Calculated properties

MACE-MPA-0 (machine-learned potential) predicts that SrCa3Pd4 (space group P4/mmm) has a C44 of 22.68 GPa, a Poisson's ratio (Voigt–Reuss–Hill average) of 0.330, a longitudinal acoustic velocity (polycrystalline average) of 3.740 km s⁻¹, a polycrystalline shear wave velocity of 1.884 km s⁻¹ and a Θ_D (elastic) of 221.5 K.

PET-OMat-S (machine-learned potential) gives NbRh3 (space group Pm-3m) a ΔE_f of -0.51 eV/atom.

HSE06 hybrid DFT predicts that an Au_Ag^{0} center (site 3 of 3) in orthorhombic Au4Ag3Bi (space group Pmma, #51) (calculated in a cell of 32 atoms) (remark: doubtful) has an electronic density of states near the Fermi level (within about 0.4 eV) of 0.224 states/eV per atom.

HSE06 hybrid DFT gives a cubic CaYAgAl(110) slab (space group F-43m, #216) (film thickness 12.8 Å) a calculated E_g of 0.00 eV.

HSEsol gives hexagonal LiBC (space group P-6m2, #187) a C33 of 212.3 GPa, a C44 of 39.84 GPa and a Poisson's ratio (Voigt–Reuss–Hill average) of 0.191.

HSE06 hybrid DFT gives the (101) surface of Sc5Si3 (space group I4/mcm) (9.5 Å film) an electron work function of 3.44 eV.

SevenNet-0 (machine-learned potential) predicts that tetragonal BaPb3SeS3 (space group I4/mmm, #139) (remark: doubtful: the cell and its end members may not have kept one structure) has a mixing energy relative to BaPb3S4 and BaPb3Se4 in the P4/mmm structure of 1.596 meV atom⁻¹.

DFT (PBEsol) predicts that Ta2Cr (space group I4/mmm) has a C13 of 167.8 GPa, a C33 of 330.7 GPa, a C44 of 29.73 GPa, a Poisson's ratio (Voigt–Reuss–Hill average) of 0.403, a longitudinal acoustic velocity (polycrystalline average) of 4.389 km s⁻¹ and a polycrystalline shear wave velocity of 1.771 km s⁻¹.